We ran r2SCAN on Ti2Sb in P4/nmm and found that its volume is 19.1 Å³ per atom.
When Fr2YbF4 in I4/mmm is calculated with r2SCAN, the plasma frequency is 1.37 eV, the root mean square (RMS) electron velocity on the Fermi surface is 1.56 ×10⁵ m/s, the ρ0 × λ is 109 ×10⁻¹⁶ Ω m², the smallest principal plasma frequency is 1.29 eV, the plasma frequency along the direction where it is highest is 1.41 eV and the ρλ product along the best axis is 95.8 ×10⁻¹⁶ Ω m².
When hexagonal CmNi2Pt3 in P6/mmm is calculated with r2SCAN, the electric field gradient (EFG) Vzz at nickel nuclei is 1.12 ×10²¹ V/m², the ηQ(Ni) is 0.00, the absolute value of the nuclear quadrupole coupling constant of nickel is 4.37 MHz and the highest pure quadrupole resonance frequency of nickel is 2.19 MHz.
When orthorhombic Rh2 S2 Y7 in Imm2 is calculated with r2SCAN, the 400–700 nm absorption cross section per volume of a sphere in water in the small-particle limit is 19 μm²/μm³ and the 700–1350 nm absorption cross section per volume of a sphere in water in the small-particle limit is 6.9 μm²/μm³.
We ran r2SCAN on tetragonal Mg4 Pt3 Rh1 in I4/mmm and found that its ħω_p (intraband, unscreened) is 5.67 eV, its minimum unscreened ħω_p over polarizations is 5.50 eV, its ħω of the lowest plasmon is 15.74 eV, its plasmonic quality factor −ε1/ε2 at 633 nm is 0.65, its αs (opaque sample) is 31 % and its light transmittance τv of a 10 nm layer is 27 %.
We ran r2SCAN on monoclinic Cr1 P1 U1 in P21/m and found that its magnetization M is 0.00 μ_B/atom.
When 3R graphite (C) is calculated with r2SCAN+rVV10, the bulk modulus B0 is 164 GPa. Measurements on C (diamond, Fd-3m) find a bulk modulus of 443 GPa.
We ran r2SCAN on orthorhombic P1 Ti2 in Pnma and found that its avg. Bader charge (Ti) is 1.04 e and its avg. Bader charge (P) is -2.08 e.